Calculated properties

compound, system, functional, remark, bond dissociation energy at 0 K [eV]
the gas-phase dissociation Al(allyl) → Al + allyl, -, PBE0-D3(BJ)//ωB97X-D3(BJ), not checked against measurements, 2.62
reaction TaF(g) → Ta(g) + F(g), -, r2SCAN-D4//ωB97X-D3(BJ), "not checked against measurements; includes a large, rough spin-orbit shift; an atom's spin-orbit lowering may be too small", 6.02
gas-phase dissociation Ni(CO)3(NCMe) → Ni(CO)2(NCMe) + CO, NCMe: acetonitrile, PBE0-D3(BJ)//ωB97X-D3(BJ), not checked against measurements, 1.05
RhF2Cl → RhF2 + Cl (gas phase), -, B2GP-PLYP-D3(BJ)//ωB97X-D3(BJ), not checked against measurements, 1.98